Simulation summary

| Formula | Theory | Remark | log10 of the desorption rate constant in s⁻¹ at 200 °C | log10 of the desorption rate constant in s⁻¹ at 300 °C | log10 of the desorption rate constant in s⁻¹ at 400 °C |
|---|---|---|---|---|---|
| MoOF₃* on Mo(321) | detailed balance with unit sticking on rev-vdW-DF2 | this method missed its lab check on binding energies | -36.2 | -26.5 | -19.7 |